Calculated properties

According to r2SCAN with semicore states, an O atom (bonded to 1 Ga and 2 Zn at 1.82 to 1.96 Å) in low-density amorphous InGaZnO4 (5.24 g/cm³) (defect-free, quenched sample 7) (remark: such values missed their lab check; a learned potential made the glass) has a quadrupole coupling C_Q of ¹⁷O of 3.60 MHz.